r²SCAN gives the Ti–Zr antisite pair in tetragonal ordered Zr0.5Ti0.5N (#123) (charge: 0) an energy to exchange two nearby atoms of -0.31 eV.
r²SCAN predicts that the Rh–Ru antisite pair in cubic RhRuMnSb (#216) (charge: 0) has an energy to exchange two nearby atoms of -0.02 eV.